Task: estimate the DD-r2SCANH result for the O_i[0] defect in Engel's salt (KMgH9C2O10) (46-atom cell).
Answer: calculated E_gap (HOMO-LUMO) 7.617 eV, net spin magnetic moment per cell 2 μ_B and largest atomic spin magnetic moment 1.755 μ_B